Calculated properties

Crystal & Space group & Case & Functional & Remark & Result \\
\hline
Al2Sr6O & Fm-3m, #225 & - & vdW-DF & - & density of states within about 0.2 eV of the Fermi level 1.249 states/eV per atom \\
InAl5P2As4 & Cm & - & PBEsol+D3 & doubtful & electron effective mass 0.31 m_e \\
molybdenum(IV) selenide & P2_1/m, #11 & ε_biax = -2.4% in the (001) plane & rev-vdW-DF2 & - & volume 21 Å³/atom \\
HgMg2Se2Te & Cm, #8 & - & PET-OMat-S (machine-learned potential) & - & volume 30 Å³/atom \\
MoIrO5 & Amm2, #38 & pressure: 4 GPa & DFT (PBEsol) & - & density of states within about 0.2 eV of the Fermi level 0.256 states/eV per atom \\
Ca2AlBiO6 & I4/m & - & B3PW91 & - & calculated band gap 3.3 eV \\
Y2MgO4 & Cmce, #64 & - & MACE-MPA-0 (machine-learned potential) & without LO-TO splitting & highest zone-center phonon 658 cm-1 \\
MoTa2O8 & Cmm2, #35 & pressure: 5 GPa & DFT (r2SCAN) & - & longest distance from Mo to its first shell of neighbours 1.894 Å; change in volume -2.275 % \\
Ge5C7 & Cm, #8 & ε_biax = -1.2% in the (001) plane & DFT (PBEsol) & doubtful: the cell may not be fully relaxed & density of states within about 0.4 eV of the Fermi level 0.210 states/eV per atom \\
HfNi2Si2 & I4/mmm & +1.5% uniaxial strain along [100] & hybrid DFT (HSE06) & - & calculated band gap 0.0 eV \\
AlPdSr & P-62m, #189 & in the SrPdIn lattice & MS0 & - & density of states within about 0.2 eV of the Fermi level 0.557 states/eV per atom \\
Hg2Cd2SSe3 & P3m1, #156 & - & Stillinger-Weber (force field) & - & volume 27 Å³/atom \\
AlIn2ScN4 & P4/mmm, #123 & - & SevenNet-l3i5 (machine-learned potential) & without LO-TO splitting & highest zone-center phonon 510 cm-1 \\
Ir3CuAl4 & P2/m & on the lattice of Co3CuAl4 & DFT (r2SCAN) & - & density of states within about 0.2 eV of the Fermi level 0.268 states/eV per atom \\
CuCoNb2 & I4/mmm, #139 & - & DFT (r2SCAN) & - & formation energy 0.1 eV/atom \\
AlSF & P2_1/m, #11 & - & r2SCAN+D3(BJ) & - & density 2.311 g/cm³; mean distance to the nearest neighbour 1.859 Å; lattice constant a 4.933 Å; lattice constant b 3.609 Å; lattice constant c 6.405 Å; β of the conventional cell 100.5 ° \\